First-principles data

Crystal	Symmetry	Case	Method	Remark	Surface energy [J/m2]
MgCdP4	Pc, No. 7	(001) surface	r2SCAN meta-GGA	-	0.5
Sc3Os2IrGe2B	Amm2	(120) surface	r2SCAN meta-GGA	-	2.1
Be2NOF5	P2_12_12_1, No. 19	(011) surface	r2SCAN+rVV10	-	0.4
CdIn2TiO6	R3, No. 146	(01-12) surface	r2SCAN meta-GGA	-	1.2
YAlS3	Pnma, No. 62	(121) surface	r2SCAN+rVV10	-	0.8
KBeAs	P6_3/mmc, No. 194	(11-24) surface	r2SCAN+rVV10	-	0.7
DyPaNi2B8	Pmc2_1, No. 26	(104) surface, ISPIN = 1	r2SCAN meta-GGA	-	2.0
La3In5O12	Ia-3d, No. 230	(100) surface	r2SCAN meta-GGA	may be polar	1.3
Mo2Tc	P4_2/mmc, No. 131	(101) surface	r2SCAN+rVV10	-	3.5
AlSi2As	R3m	(01-15) surface	r2SCAN meta-GGA	may be polar	1.2
Pb3Bi2Te6	Fddd, No. 70	(113) surface	r2SCAN+rVV10	-	0.4
D8₈ Mn5Si3	-	(10-10) surface	r2SCAN meta-GGA	-	2.1
CsAgSe	P4/nmm	(211) surface	r2SCAN+rVV10	-	0.4
Li2MgGe3	Cmcm	(130) surface	r2SCAN+rVV10	-	0.8
Zn3BeSe4	P-43m	(331) surface	r2SCAN meta-GGA	-	0.6
Tl2Sb2O(PO4)2	Cm	(110) surface	r2SCAN meta-GGA	-	0.1
wurtzite-derived orthorhombic ZnSnN2	Pna2_1, No. 33	(120) surface	r2SCAN meta-GGA	-	1.6
CsInBiSb3	Pnma, No. 62	(110) surface	r2SCAN+rVV10	-	0.5
Zn2GeSiN4	I-4	(100) surface	r2SCAN meta-GGA	-	3.3
Ga4Si3P3N13	P-43n, No. 218	(111) surface	r2SCAN meta-GGA	may be polar	2.2
K5InSe4	P2_1/c, No. 14	(10-2) surface	r2SCAN+rVV10	-	0.3
Zr2Mo2C3	C2/m, No. 12	(31-1) surface	r2SCAN meta-GGA	-	1.9
spinel MnRh2O4	-	(111) surface	r2SCAN meta-GGA	-	1.5
CdZnAs4	Cc, No. 9	(101) surface	r2SCAN meta-GGA	-	0.5
Ag6O8(SO4)	F-43m, No. 216	(100) surface	r2SCAN meta-GGA	-	0.6
Y3N2S	P-3m1, No. 164	(01-13) surface	r2SCAN meta-GGA	-	1.1
WO3	R3c, No. 161	(01-15) surface	r2SCAN meta-GGA	perhaps lowered by a distortion	0.7
Mg4HgCd2ZnSb16	P1, No. 1	(2-10) surface	r2SCAN+rVV10	perhaps lowered by a distortion	0.5
Zn2GaO2N	P3m1, No. 156	(01-13) surface	r2SCAN meta-GGA	may be polar	1.6
GdMnCoCu3	Amm2, No. 38	(100) surface	r2SCAN meta-GGA	-	1.7
BeTe	P63mc	(10-10) surface	r2SCAN meta-GGA	-	0.5
AlHTe	Pbca, No. 61	(001) surface	r2SCAN+rVV10	-	0.1